r²SCAN run on Ni₃Si [#221], Os diffusing by the vacancy mechanism, Ni-site substitutional–vacancy pair, vacancy also on the Ni site finished: net atomic charge of Os from Bader analysis, lowest-energy state = -0.91 e, Os magnetic moment in the lowest-energy configuration = 0.07 μ_B, ground-state relaxation volume = 2.4 Å^3, d_min(Os-Si) in the lowest-energy configuration = 2.47 Å, d_min(Os-Ni) in the lowest-energy configuration = 2.51 Å
rev-vdW-DF2//r2SCAN+rVV10 run on adsorbate-free, SrO-terminated (001) slab of tetragonal SrTiO₃, etch step PF3(g) → F (on 3 Sr and 1 Ti) + PF2 (on 1 O and 2 Sr), with the surface's Ti-O, Sr-O and Sr-O parted (PF3 breaking its P-F bond), 1.21 nm² supercell (remark: not checked against measurements; the path starts from an adduct; the saddle covers only a later part of the step; the saddle covers only part of the step; the saddle may be that of another motion) finished: reverse barrier = 0.26 eV
r²SCAN run on MgZnO2 (Pmc21) with Mo on 3.12% of the Zn sites (6.6×10²⁰ cm⁻³), ordered alloy, periodic array of neutral dopants, at the undoped r2SCAN lattice, site symmetry 1, no spin-orbit coupling (remark: not checked against measurements; another form is close in energy, and other methods may prefer it) finished: ε_F − ε_c = 0.802 eV
r2SCAN+rVV10 on rescaled rev-vdW-DF2 geometries run on layer of atomically adsorbed H on the Si-terminated TaSi₂(101̄2) face, 9.8 H/nm² (remark: the same calculation in rev-vdW-DF2 missed its lab check on pure metals; metastable, as a structure with another adatom moved lies lower) finished: average adsorption energy per H atom with respect to ½ H₂(g), negative for exothermic adsorption = -0.26 eV
r²SCAN run on O vacancy near the SiO₂/4H-SiC(112̄0) interface, 5.0 Å into the amorphous SiO2 from interface 1, total charge 0, reaction: Si-Si + H2 → Si-H + H-Si (remark: one path at one site in one model; only H's modes are counted; not checked against measurements) finished: ZPE(TS) − ZPE(initial state), H isotope = 0.034 eV, ΔZPE of the forward barrier for D = 0.024 eV, ZPVE correction to the reverse reaction barrier with H = -0.114 eV, ΔZPE‡_rev (D) = -0.080 eV, ZPE correction to the reaction energy (H) = 0.148 eV, reaction ZPE change, products minus reactants, with D = 0.104 eV
r²SCAN run on amorphous oxide of In and Zn in the atomic ratio 5:1, O atom (bonded to 4 In; 2.97 Å from the defect) at an O vacancy holding one H (charge +1; as H on metal; the missing O was bonded to 3 In and 1 Zn; nearest metals In at 1.8 Å, In at 2.0 Å, Zn at 2.2 Å, In at 2.4 Å and In at 3.4 Å) (remark: not checked against measurements; a learned potential made the glass; includes a lasting rearrangement of the glass; without the cell's charged background, about 0.2 eV higher per unit of positive charge; with the core hole its sign may differ) finished: ΔE_B(O 1s, initial state) with respect to the pristine-film O average = 0.20 eV, defect-induced initial-state shift in the O 1s binding energy of the same atom = -0.12 eV
r²SCAN run on amorphous In-Ga-Zn-O (In:Ga:Zn = 5:1:6), O atom (of a hydroxyl; neighbours Zn at 2.07 Å (which has 4 O), In at 2.22 Å (6 O), In at 2.35 Å (6 O); H at 1.016 Å; 1.02 Å from the defect) at interstitial H (charge -1; as a hydroxyl; nearest metals Zn at 2.2 Å, Zn at 2.4 Å, In at 2.5 Å, Zn at 2.7 Å and In at 2.7 Å) (remark: not checked against measurements; a learned potential made the glass; it may ionize in a larger cell; metals trap two of the electrons, and in HSE06 such forms are almost never as stable as charge +1; without the cell's charged background, about 0.2 eV higher per unit of positive charge; with the core hole its sign may differ) finished: ΔE_B(O 1s, initial state) with respect to the pristine-film O average = 0.69 eV, defect-induced initial-state shift in the O 1s binding energy of the same atom = 1.07 eV
harmonic transition-state theory on rev-vdW-DF2 run on rearrangement cyclo[C(CH₃)N(CH₃)SiHN(CH₃)]* → SiHN(C(CH₃)(NCH₃))(CH₃)* on Ni (111) (remark: this method missed its lab check on barriers; a lower path, on which other bonds change too, may exist) finished: log10 of the forward rate coefficient in s⁻¹ at 200 °C = 10.4, log10 of the forward rate coefficient in s⁻¹ at 300 °C = 10.8, log10 of the forward rate coefficient in s⁻¹ at 400 °C = 11.1, log10 of the reverse rate constant in s⁻¹ at 300 °C = 7.7